Computed values

When the etch step (*O)3Si(CH3) + HF(g) + H2O(g) → (*O)3SiF + CH4(g) + H2O(g) (HF replacing CH3, with H2O as the proton's relay) on amorphous SiO2 with 4.1 Si-CH3 per nm² (Si site with initial d(Si–O) = 1.62, 1.64, 1.67 Å and d(Si–C) = 1.85 Å, 1.45 nm² supercell) is calculated with ωB97M-V//r²SCAN+rVV10 with a CCSD(T) cluster correction (remark: r2SCAN+rVV10 missed its lab check on barriers; a lower path may exist; may include the release of crowding strain; one patch of a glass that a learned potential made; one site of one small amorphous model), the activation barrier (from the adsorbed state) is 2.53 eV, the transition-state energy (relative to the separated reactants) is 1.64 eV and the reverse barrier (from the adsorbed products) is 3.68 eV. When the etch step (*O)(*Si)(*SiH)SiH + HCl(g) → (*Si)(*SiH)SiHCl + *OH (HCl breaking the Si-O back bond; O inserted in one of its back bonds) on Si(100)-(2×1), with one H on each dimer atom (1.18 nm² cell) is calculated with r²SCAN+rVV10 (remark: this method missed its lab check on barriers), the activation barrier (from the adsorbed state) is 1.00 eV, the transition-state energy (relative to the separated reactants) is 0.70 eV, the reverse barrier is 0.18 eV and the overall barrier (largest rise from any state to a later one) is 1.00 eV.